Simulation summary

Calculations on a (100) slab of LiSrSb (space group No. 62) with r2SCAN+rVV10 yield a surface energy σ of 0.8 J m⁻².